Calculated properties

r2SCAN run on InPt₅Sc₆ (Cmmm) finished: absorptive part of the interband relative permittivity at 3 eV = 5.6, absorptive part of the interband relative permittivity at 5 eV = 15